Simulation summary

compound & space group & functional & remark & mixing energy relative to MgO and MgSe in the Fm$\bar{3}$m structure [meV/atom] \\
\hline
Mg4 O1 Se3 & #221 & PBEsol & doubtful: the cell and its end members may not have kept one structure & 344.6 \\